Simulation summary

- UReC2 [Pnma], (001) surface, ending in C over U: DFT-r2SCAN surface energy 2.45 J/m²
- (001) LiScF₄ surface [I4₁/a], top layer 2 F, then LiSc: DFT-r2SCAN outer atoms move out from slab middle (F) 0.12 Å
- HfNb₂Te₂ [I4/mmm]: r²SCAN+rVV10 volume 23.0 Å³ per atom
- Sb₂AsS₂ [C2/m], sulfur-site bromine, site 4i at 0.2 0 0.74: r²SCAN+rVV10 with HSE06 band edges (remark: further charges may be stable) transition level above valence band (+1/0) 0.64 eV, transition level below conduction band (+1/0) 0.00 eV